Calculated properties

crystal  symmetry  case  theory  remark  result
Hf3ZrC2N2  C2/m  neutral C vacancy, 32-atom cell  r2SCAN  -  density of states within about 0.4 eV of the Fermi level 0.236 states/eV per atom
MnRhAsO  P4/nmm  neutral manganese-site vacancy (V_Mn), periodic cell with 32 atoms  PBEsol  -  density of states within about 0.4 eV of the Fermi level 0.294 states/eV per atom; spin polarisation near the Fermi level 19.51 %; net spin moment of the cell 5.149 μB; largest spin moment on one atom 3.854 μB
Ti₂WTa₂C₅  R3m  neutral carbon-site vacancy (V_C) (next to 3 Ti and 3 W), periodic cell with 40 atoms  PBEsol  -  density of states within about 0.4 eV of the Fermi level 0.332 states/eV per atom
TiAl3-type VPt₃  -  chromium dopant on a vanadium site (Cr_V), 1 out of 9  PBEsol  -  density of states within about 0.4 eV of the Fermi level 0.940 states/eV per atom; spin polarisation near the Fermi level 15.22 %; net spin moment of the cell 5.18 μB; largest spin moment on one atom 2.539 μB
L12 MnNi₃  -  magnesium dopant on a manganese site (Mg_Mn), x_Mg = 11.1%  EV93  -  density of states within about 0.4 eV of the Fermi level 0.990 states/eV per atom; spin polarisation near the Fermi level 0.55 %; net spin moment of the cell 40.46 μB; largest spin moment on one atom 3.249 μB
TiSe2  P-3c1  -  HSE06+D3(BJ)  doubtful: the result may owe much to the strain of another method's geometry  density of states within about 0.4 eV of the Fermi level 0.139 states/eV per atom
Ca₃AuSn₃Ge₂  P31m  neutral germanium-site vacancy (V_Ge), periodic cell with 27 atoms  r2SCAN  -  density of states within about 0.4 eV of the Fermi level 0.361 states/eV per atom
LaPt₅Sb  P1̄  neutral antimony-on-platinum antisite defect (Sb_Pt) (site 1 of 5), periodic cell with 42 atoms  BEEF-vdW  -  density of states within about 0.4 eV of the Fermi level 0.442 states/eV per atom